CH₃CHCH(a) → CH₃CCH(a) + H(a) on the Cu(111) facet | harmonic transition-state theory on r2SCAN+rVV10//rev-vdW-DF2 (remark: the same calculation in rev-vdW-DF2 missed its lab check on barriers) | lg(k_fwd/s⁻¹) at 200 °C 6.2 | lg(k_fwd/s⁻¹) at 300 °C 7.3 | lg(k_fwd/s⁻¹) at 400 °C 8.2 | base-10 logarithm of the per-site reverse rate constant in s⁻¹ at 300 °C and unit coverages 5.8
Ru(0001), with a quarter layer of O in hcp hollows (2×2), O atom (bonded to H and C, and to Ru of the surface; donating an H bond to O) of intact adsorbed BuOH, coverage 0.99 per nm² | r2SCAN ΔSCF on r2SCAN+rVV10 geometries (remark: not checked against measurements) | core-level O 1s binding-energy shift (relative to O bonded to H and C in gaseous BuOH, after adding the adsorbate-free surface's work function) -0.56 eV | initial-state part of the O 1s shift (relative to O bonded to H and C in gaseous BuOH, after adding the adsorbate-free surface's work function) 2.40 eV | final-state (screening) part of the O 1s shift (relative to O bonded to H and C in gaseous BuOH, after adding the adsorbate-free surface's work function) -2.96 eV
ZnO (P63mc) with B on 2.78% of the Zn sites (1.2×10²¹ cm⁻³), periodic array of neutral dopants, at the undoped r2SCAN lattice, no spin-orbit coupling | r²SCAN (remark: the same calculation in HSE06 missed its lab check) | calculated band-gap change ΔEg for jellium electron doping of the pure host to the same carrier concentration -0.025 eV | optical gap widening in a charged cell of the undoped host with as many extra electrons and a uniform positive background 1.335 eV | electron optical mass in the jellium-doped pure host at equal carrier density 0.469 m0 | unscreened plasma energy Ep of the undoped host with an equal conduction-electron density on a uniform positive background 1.86 eV
amorphous InGaZnO_x (In/Ga/Zn molar ratio 1/3/2), Ga atom (bonded to 4 O at 1.83 to 1.88 Å), defect-free, melt-quenched sample 3 | r²SCAN (remark: such values missed their lab check; a learned potential made the glass) | ⁷¹Ga quadrupole coupling C_Q (eQV_zz/h) 20.2 MHz | asymmetry parameter η of the electric field gradient tensor 0.36
AlN(101̄0) with coadsorbed OH and H, one on each first-layer Al and N atom, respectively, adsorbed product of the step O-H* + HfCl4 → O-HfCl3* + HCl, surface coverage 1.08 nm⁻² | r2SCAN on r2SCAN+rVV10 geometries (remark: the surface is metastable, as it has a lower form; the product may have lower forms) | change in the vacuum energy level from the adsorbate-free to the adsorbate-covered surface 1.25 eV
the gas-phase dissociative electron attachment e⁻ + Rh(CO)(PF3) → Rh(PF3)⁻ + CO | CCSD(T)//ωB97X-D3(BJ) (remark: not checked against measurements; some of this molecule's thresholds have a large triples correction) | thermodynamic threshold (T = 0 K) -0.08 eV
low-density amorphous InGaZnO₄ (5.53 g/cm³), In atom (with a share of the trapped electrons; neighbours O at 2.11, 2.12 and 2.13 Å; nearest metal In at 2.68 Å; 2.64 Å from the defect) at an O vacancy holding one H (charge -1; as H on metal; the missing O was bonded to 1 In, 1 Ga and 1 Zn; nearest metals Ga at 1.8 Å, Zn at 1.9 Å, In at 2.6 Å, Ga at 2.8 Å and Ga at 3.4 Å) | r²SCAN (remark: such values missed their lab check, which had only other elements; a learned potential made the glass; metals trap two of the electrons, and in HSE06 such forms are almost never as stable as charge +1) | ¹¹⁵In quadrupolar coupling constant C_Q 320 MHz | asymmetry parameter η of the electric field gradient tensor 0.80
gas-phase dissociative ionization e⁻ + RuCpEt → RuEt⁺ (rearranged) + Cp + 2 e⁻ | r2SCAN-D4//ωB97X-D3(BJ) (remark: not checked against measurements) | thermodynamic threshold (T = 0 K) 10.86 eV
clean (110)-oriented RuAl surface, C atom (bonded to H, 2 C and Co; one of 5 alike) of intact adsorbed CoCp(CO)2, surface coverage 1.00 nm⁻² | PBEsol ΔSCF on r2SCAN+rVV10 geometries (remark: not checked against measurements) | core-level C 1s binding-energy shift (relative to C bonded to H, 2 C and Co in gaseous CoCp(CO)2, after adding the adsorbate-free surface's work function) -1.55 eV
gas-phase dissociative electron attachment e⁻ + OtBu → Me2CO + CH3⁻, parent molecule: tert-butoxyl radical | r2SCAN-D4//ωB97X-D3(BJ) (remark: not checked against measurements) | thermodynamic threshold (T = 0 K) 0.19 eV
gas-phase reaction Fe(C6H6)(dmbd) → Fe(C6H6) + dmbd, dmbd: 2,3-dimethylbutadiene | a collision-limit estimate on ωB97M(2)//PBE0-D3(BJ) (remark: not checked against measurements; the functionals disagree widely; far from the other functionals) | upper limit of log10 k∞ (k∞ in s⁻¹) at 200 °C -26.1 | upper limit of log10 k∞ (k∞ in s⁻¹) at 300 °C -18.1 | upper limit of log10 k∞ (k∞ in s⁻¹) at 400 °C -12.5
a-In-Zn-O (cation ratio In:Zn = 1:1), O atom (neighbours Zn at 2.04 Å (which has 4 O), Zn at 2.07 Å (4 O), In at 2.15 Å (5 O), In at 2.21 Å (6 O); 2.74 Å from the defect) at an O vacancy (charge 0; the missing O was bonded to 2 In and 2 Zn; nearest metals Zn at 1.6 Å, In at 2.0 Å, Zn at 2.1 Å, In at 2.3 Å and Zn at 3.4 Å) | r2SCAN with half a core hole (remark: such values missed their lab check; a learned potential made the glass; it may ionize in a larger cell) | E_onset(with defect) − E_onset(without defect) for the same atom's O K-edge absorption -0.53 eV | centre-of-gravity shift of the O K-edge absorption spectrum with respect to the same atom in the defect-free cell -0.28 eV